DFT results

We ran r2SCAN+rVV10 on WSeS (P-3m1) and found that its rms displacement of W along c at 298 K is 0.074 Å, its rms displacement of W perpendicular to c at 298 K is 0.057 Å, its rms displacement of Se along c at 298 K is 0.079 Å, its rms displacement of Se perpendicular to c at 298 K is 0.068 Å, its rms displacement of S along c at 298 K is 0.079 Å and its rms displacement of S perpendicular to c at 298 K is 0.070 Å.
We ran r2SCAN+rVV10 on Ba2AuSe (Pmmn) and found that its root-mean-square displacement of barium atoms along a at 298 K is 0.121 Å, its rms vibrational amplitude of Ba in the b direction at 298 K is 0.121 Å, its rms displacement of Ba along c at 298 K is 0.119 Å, its root-mean-square displacement of gold atoms along a at 298 K is 0.140 Å, its rms vibrational amplitude of Au in the b direction at 298 K is 0.142 Å and its rms displacement of Au along c at 298 K is 0.125 Å.